formula  system  theory  remark  ΔBE(Hf 4f7/2) vs. the substrate peak [eV]
hydroxylated monoclinic HfO2(-111), with 2.3 terminal OH and 2.3 bridging OH per nm²  surface Hf atom (bonded to 6 O, and to C of the adsorbate; 1.6 Å below the adsorbate-free surface's top heavy atom) beside intact adsorbed hexafluorobutadiene, coverage 0.76 per nm²  HSE06 ΔSCF on r²SCAN+rVV10 geometries  its lab check passed, but had no case like this; a bond of the surface opens; less sure for a transition metal in a compound  -0.29